Computed values

formula & symmetry & system & theory & change in the relaxation volume on pairing [Å³] & largest displacement of a host atom [Å] & Bader charge of Ru [e] & shortest Ru-Cu distance [Å] & displacement of Ru off the lattice site [Å] & Bader charge of B [e] \\
\hline
cubic copper & Fm$\bar{3}$m, cubic & Ru_Cu-B_i pair, 108-site cell, d$_{pair}$ = 4.09 Å, 1 host neighbor in common, CN(B–Cu) = 6 & DFT (r2SCAN) & 0.1 & 0.20 & -0.26 & 2.51 & 0.04 & -0.24 \\